Crystal  Space group  Case  Method  Result
Ca3SeC3  P-6m2  (11-20) surface, 10.1 Å film  HSE06 hybrid DFT  average distance from each atom to its closest neighbor 2.054 Å; z_max − z_min of the slab's atomic positions 8.546 Å; minimum interatomic distance 1.322 Å
MgCuP  P4/nmm, no. 129  (001)-oriented surface, 6.1 Å slab  HSE06 hybrid DFT  average distance from each atom to its closest neighbor 2.595 Å; z_max − z_min of the slab's atomic positions 3.885 Å; minimum interatomic distance 2.528 Å
Te2Se  R3m, no. 160  atomically thin sheet, 4-layer-thick film  r²SCAN+D3(BJ)  average distance from each atom to its closest neighbor 2.892 Å; thickness d from the bottommost to the topmost atom 22.90 Å; average layer-to-layer distance 6.484 Å
Y4AgZn  P4/mmm, no. 123  (110)-oriented surface, 12.5 Å slab  r2SCAN meta-GGA  average distance from each atom to its closest neighbor 3.026 Å; z_max − z_min of the slab's atomic positions 9.945 Å; minimum interatomic distance 3.006 Å